compound	symmetry	functional	result
PtTi$_2$O$_6$	P$\bar{3}$1m, trigonal	r2SCAN	calculated bandgap 0.60 eV
HfTi$_3$C$_4$	Pm$\bar{3}$m, cubic	r2SCAN+rVV10	shear elastic modulus 192 GPa; Young's modulus E 462 GPa